DFT (PBEsol) run on Mn6 S4 Se1 Te1 in Cm, #8 (remark: not the ground state) finished: net magnetic moment μ = 2.3 μ_B/atom
WC run on La2 Li1 O6 Ru1 in C2/m, #12, -3.6% biaxial strain in the (001) plane finished: net magnetic moment μ = 0.3 μ_B/atom